crystal & space group & functional & remark & energy of formation [eV/atom] \\
\hline
K$_{5}$AuCSe & R3m, #160 & PBE+D3(BJ) & doubtful: it includes the strain energy of another functional's geometry & 0.02 \\
BaTaNb$_{2}$O$_{6}$ & Cm, #8 & LAK & doubtful: it includes the strain energy of another functional's geometry & -2.57 \\
Hf$_{2}$N$_{2}$O & P$\bar{1}$, #2 & r²SCAN & - & -2.48 \\
GeSn$_{7}$ & P$\bar{4}$3m, #215 & PET-OMAD-S (machine-learned potential) & - & 0.02 \\
In$_{4}$PAsSb$_{2}$ & R3m, #160 & SevenNet-l3i5 (machine-learned potential) & - & -0.15 \\
LaNi$_{2}$ZnSi & I4mm, #107 & GGA-PBEsol & - & -0.54 \\
Cd$_{5}$Zn$_{3}$SSe$_{7}$ & R3m, #160 & vdW-DF-cx & - & -0.58 \\
Bi$_{2}$RuCoO$_{6}$ & P4/mmm, #123 & GGA-PBE & doubtful: it includes the strain energy of another functional's geometry & -0.83 \\
InAl5P6 & Pmm2 & PET-MAD-S 1.6 (machine-learned potential) & - & -0.67 \\
Ta$_{3}$Ru$_{3}$Ge$_{2}$Si & P$\bar{6}$, #174 & r²SCAN & doubtful: it includes the strain energy of another functional's geometry & -0.47 \\
InGa$_{3}$Se$_{4}$ & P3m1, #156 & LDA & doubtful: it includes the strain energy of another functional's geometry & -0.50 \\
MoWTe$_{4}$ & P$\bar{3}$m1, #164 & rev-vdW-DF2 & - & -0.15 \\
HfNb$_{3}$O$_{8}$ & Cm, #8 & revPBE & doubtful: it includes the strain energy of another functional's geometry & -2.69 \\
Sr$_{2}$ZrPbO$_{6}$ & Amm2, #38 & MACE-MPA-0 (machine-learned potential) & - & -2.57 \\
BaCaSn$_{2}$O$_{6}$ & Imm2, #44 & MACE-MPA-0 (machine-learned potential) & - & -2.33 \\
Sc2GaAl3N6 & C2/m & PET-OMat-S (machine-learned potential) & - & -1.16 \\